We ran PBEsol ΔSCF on r2SCAN+rVV10 geometries on a Cl atom (bonded to Ta) of intact adsorbed TaCl5 on bare (100) face of MgO (coverage 0.71 per nm²) (remark: its lab check passed, but had no case like this; a bond of the surface opens) and found that its EB(Cl 2p3/2) (adsorbate-free surface E_vac = 0, calibrated to one experimental line) is 202.93 eV.
We ran r²SCAN on an In atom (bonded to 6 O; 3.58 Å from the defect) at interstitial H (charge -1; as H on metal; nearest metals In at 1.9 Å, In at 1.9 Å, Ga at 3.2 Å, Ga at 3.3 Å and Ga at 3.3 Å) in amorphous multicomponent oxide with In, Ga and Zn cations in a mole ratio of 3:1:1 (remark: such values missed their lab check, which had only other elements; a learned potential made the glass; usually not the lowest form at this charge) and found that its ¹¹⁵In nuclear quadrupole coupling constant (C_Q) is 221 MHz and its quadrupolar asymmetry is 0.64.
When Zn on Ti's site in TiSi (space group Pnma) is calculated with r²SCAN (remark: not checked against measurements), the Zn impurity formation energy, referenced to bulk Zn and bulk Ti is 3.36 eV.
We ran rev-vdW-DF2 on an ordered monolayer of the phosphonic acid C8H19O3P (R-PO(OH)2 → RPO3H* + ½ H2, R = octyl) on bare θ-TaN(0001), ending in Ta (3.84 molecules per nm², 2 per cell) (remark: this kind of calculation missed its lab check; a head's P has sunk onto the metal, so it's no plain phosphonate; a packing that reacted further is lower, so the layer may not last; a proton has passed between the heads, so the equation gives their average form) and found that its monolayer height, measured from the uncoated surface's highest atom to the molecules' highest atom with H omitted is 9.9 Å.
We ran r²SCAN on an O atom (bonded to 4 In; 2.73 Å from the defect) at an O vacancy holding two H (charge 0; as two H on metals; the missing O was bonded to 4 In; nearest metals In at 2.0 Å, In at 2.2 Å, In at 2.3 Å, In at 2.4 Å and In at 3.3 Å) in amorphous In2O3 (remark: not checked against measurements; a learned potential made the glass; with the core hole its sign may differ) and found that its ΔEB(O 1s, initial state) with respect to the pristine-film O average is -0.07 eV and its initial-state chemical shift of the O 1s XPS binding energy from the same atom's defect-free value is -0.10 eV.
When an O atom (bonded to 2 In and 2 Ga at 1.85 to 2.38 Å) in amorphous multicomponent oxide with In, Ga and Zn cations in a mole ratio of 2:3:1 (defect-free, quenched sample 7) is calculated with HSE06 on r2SCAN geometries (remark: such values missed their lab check; a learned potential made the glass), the NQCC C_Q for ¹⁷O is -4.13 MHz.
We ran r²SCAN on Ta on Hf's site next to interstitial H in HfZrO4 (space group Pc) (net spin 1 μB at charge +1 and 0 μB at charge 0, in a metastable form at charge +1) (remark: one charge is never the lowest (negative U); one vibration describes it poorly; the host also self-traps holes; from an extrapolated curve; such barriers missed their lab check, and real ones can be far lower) and found that its activation barrier for capture of a hole at charge 0, Marcus model is 0.01 eV.
We ran r2SCAN+rVV10 on the reaction Si-CH3 + CH3OH → Si-OCH3 + CH4 of one molecule with one Si-CH3 bond in amorphous SiC:H dielectric whose H atomic fraction is 42% (represented by Si₄₀C₄₄H₆₀) (mean over 3 typical bonds) (remark: this method missed its lab check on reaction energies; the glass is a bond-switching model) and found that its E(reacted glass) + E(gas-phase by-product) − E(pristine glass) − E(gas-phase reactant) is -1.27 eV.
When a Ta interstitial (Taᵢ) in normal spinel magnesium aluminate is calculated with HSE (remark: a lower state may be missing; spin-orbit coupling matters here, and is left out; less sure for a partly filled d or f shell; an unsure finite-size correction; the host's gap may be too narrow; this method missed its lab check), the transition level ε(+5/+4) measured from the VBM is 2.63 eV and the transition level ε(+5/+4) measured down from the CBM is 4.56 eV.
We ran r²SCAN on (Zn, Sn)-codoped GaN in the rocksalt structure (8.33% and 8.33% of cation sites, respectively) (stress-free, one quasi-random Ga40Zn4Sn4N48 cell) (remark: the same calculation in r2SCAN+rVV10 missed its lab check) and found that its relative energy with respect to the wurtzite phase is 838.6 meV per formula unit.
When a Mn-on-Ga substitution next to a P-on-N substitution (Mn_Ga–P_N) in gallium nitride (charge +2, spin 1, about C3v symmetry, nucleus: Ga with 4 N at 1.93 to 1.95 Å, 5.77 Å from the atom with the most spin, mean of 6 alike) is calculated with r2SCAN on HSE06 geometries, the ⁶⁹Ga quadrupole coupling constant is -5.86 MHz and the Voronoi atomic spin population ρ is 0.001 electrons.
We ran PBEsol with a finer k-mesh on r2SCAN+rVV10 geometries on the short-circuited Mo(110)/Pca2_1-Hf₀.₅Zr₀.₅O₂(001)/Mo(110) heterostructure (8 cation planes thick, ordered alloy, bcc Mo strained to fit the film, abrupt single-domain model, polarization counted from cubic fluorite, with Pt in place of the metal of the electrode's first plane at its top interface, polarized toward the top interface) (remark: the same calculation in HSE06 missed its lab check; an electrode reconstructed) and found that its conduction-band offset from the electrode Fermi level (P away from the interface) is 1.56 eV, its n-type SBH (polarization into the interface) is 2.88 eV, its depth of the valence-band maximum below the electrode Fermi level (P away from the interface) is 2.53 eV and its hole SBH at the interface on the head side of the polarization vector is 1.22 eV.
When an O atom (bonded to 1 In and 2 Ga; 3.76 Å from the defect) at interstitial H (charge +1; as a hydroxyl; nearest metals Ga at 2.4 Å, Zn at 2.6 Å, Ga at 2.7 Å, Ga at 3.3 Å and In at 3.4 Å) in amorphous multicomponent oxide with In, Ga and Zn cations in a mole ratio of 1:2:1 is calculated with r²SCAN (remark: not checked against measurements; a learned potential made the glass; without the cell's charged background, about 0.2 eV higher per unit of positive charge; with the core hole its sign may differ), the ΔEB(O 1s, initial state) with respect to the pristine-film O average is 0.81 eV and the initial-state chemical shift of the O 1s XPS binding energy from the same atom's defect-free value is 0.23 eV.
When mode I cleavage on (101) in zirconium trialuminide (space group I4/mmm) (D023 structure, cut between atomic planes 0.49 Å apart, with Al outermost on both sides) is calculated with r²SCAN, the traction at a rigid opening displacement of 0.15 Å is 11.4 GPa, the traction at a rigid opening displacement of 0.3 Å is 18.9 GPa, the traction at a rigid opening displacement of 0.45 Å is 23.1 GPa, the traction at a rigid opening displacement of 0.6 Å is 24.9 GPa, the traction at a rigid opening displacement of 0.67 Å is 25.1 GPa and the traction at a rigid opening displacement of 0.8 Å is 24.5 GPa.
When a N interstitial (Nᵢ) in anatase titanium dioxide (space group I4₁/amd) (in the lowest form on its migration path) is calculated with HSE (remark: not checked against measurements), the trace of the relaxation volume tensor for q = -1, EF at the VBM is 3.7 Å³ and the relaxation volume (charge state -1, electron reservoir at the CBM) is 3.9 Å³.
We ran RPBE on the Pd vacancy on MnP-structured PdSi(011) with Si termination (ideal cut, lowest-energy termination) (remark: the same calculation in r2SCAN missed its lab check on pure metals' adatoms; its lowest form is Si vacancy plus Si on Pd's site; a lower path may exist; this ideal face wouldn't be stable in equilibrium) and found that its activation energy for migration along [100] is 0.99 eV, its ΔEf + ΔEm for diffusive transport along [100], stoichiometric crystal at 300 °C is 1.25 eV, its relative saddle energy (path ∥ [100], unreconstructed defect taken as zero) is 0.79 eV, its migration energy Em for motion across [100] is 0.90 eV, its activation energy for diffusion perpendicular to [100] (formation + migration), stoichiometric crystal at 300 °C is 1.15 eV and its energy of the saddle point for diffusion perpendicular to [100] with respect to the unreconstructed defect is 0.69 eV.